Simulation summary

We ran B3LYP-D4/C-PCM with no outer waters on the aqueous species Pb(C6H4O2)2²⁻ (distorted seesaw, singlet, ligand bound by 4 phenolic O; ligand, in any protonation state: catecholate) and found that its shortest bond length from Pb to the ligand's phenolic O is 2.331 Å and its longest bond length from Pb to the ligand's phenolic O is 2.435 Å.